Calculated properties

SevenNet-l3i5 (machine-learned potential) gives a neutral O-site vacancy in 2H-ScCuO2 (32-site supercell, all Δμ = 0 relative to the elemental phases) a ΔEf of 5.37 eV.

rSCAN gives a neutral Ca-site vacancy in monoclinic CaCN2 (calcium cyanamide) (C2/m) (biaxially strained by -0.5% in the (0001) plane, supercell of 32 atoms, pure-element chemical potentials) (remark: doubtful: it includes the strain energy of another functional's geometry) a ΔEf of 8.71 eV.

LAK gives a neutral S interstitial in Sn2S3Te (Ima2) (24-atom cell, from the pure elements) (remark: doubtful: it includes the strain energy of another functional's geometry) a ΔEf of 0.53 eV.

r2SCAN gives a neutral Al-site vacancy (next to 1 As and 3 P) in monoclinic Al5P4As (Cm) (30-site supercell, all Δμ = 0 relative to the elemental phases) a ΔEf of 5.22 eV.

r2SCAN+D3(BJ)-ATM gives a neutral S-site vacancy (site 2 of 7) in trigonal WMo3S7Se (P3m1) (48-site supercell, all Δμ = 0 relative to the elemental phases) (remark: doubtful: it includes the strain energy of another functional's geometry) a ΔEf of 3.47 eV.

RPBE predicts that neutral B in an interstitial position in CaF2-type cobalt disilicide (48-site supercell, all Δμ = 0 relative to the elemental phases) (remark: doubtful: it includes the strain energy of another functional's geometry) has a ΔEf of 1.52 eV.

MACE-MPA-0 (machine-learned potential) gives a neutral Ga vacancy (site 4 of 4) in Ga2AlN3 (P3m1) (48-atom cell, from the pure elements) a ΔEf of 6.14 eV.

PBEsol predicts that a neutral Si vacancy (next to 1 Nb and 3 Te) in ScSi2NbTe8 (Cm) (36-atom cell, from the pure elements) has a ΔEf of 1.52 eV.

PBE+D3(BJ) predicts that neutral interstitial S in CdI2-type hafnium disulfide (S-rich environment, 27 atoms per supercell) has a ΔEf of 1.56 eV.

MACE-MPA-0 (machine-learned potential) gives a neutral Zn-site vacancy (site 1 of 3) in rhombohedral MgZn5O6 (R3) (24-site supercell, all Δμ = 0 relative to the elemental phases) a ΔEf of 4.87 eV.

PBE gives a neutral Nb-on-Al antisite in NbAlN2 (P-3m1) (under +2.4% of biaxial strain in the (0001) plane (on the ordered crystal's own axes), 36-atom cell, from the pure elements) (remark: doubtful) a ΔEf of 1.24 eV.

PBE+D3(BJ) gives a neutral Te-site vacancy (site 6 of 6) in monoclinic BiSb3Te6 (Cm) (30-site supercell, all Δμ = 0 relative to the elemental phases) a ΔEf of 1.87 eV.

PET-MAD-S 1.6 (machine-learned potential) gives a neutral Pd-site vacancy (next to 6 Te) in trigonal Pd2Te2SeS (P3m1) (36-site supercell, all Δμ = 0 relative to the elemental phases) (remark: doubtful: it includes the strain energy of another functional's geometry) a ΔEf of 1.59 eV.

PBE+D3(BJ) gives neutral Te on the S site (site 1 of 3) in triclinic Sb2STe2 (P1) (30-site supercell, all Δμ = 0 relative to the elemental phases) a ΔEf of 0.29 eV.

PET-MAD-S 1.6 (machine-learned potential) predicts that a neutral Nb-site vacancy (site 1 of 4) in trigonal TiNb2AlC2 (P3m1) (48-site supercell, all Δμ = 0 relative to the elemental phases) has a ΔEf of 3.81 eV.

MACE-MPA-0+D3(BJ) (machine-learned potential) predicts that a neutral O-site vacancy (site 1 of 6) in trigonal CdZn2O3 (P3m1) (36-site supercell, all Δμ = 0 relative to the elemental phases) has a ΔEf of 2.48 eV.